{"compound": "triclinic SrCuMg(PO₄)₂", "space_group": "P1̄", "method": "r²SCAN", "spacing between the uppermost valence band and the next one of like spin [eV]": 0.24}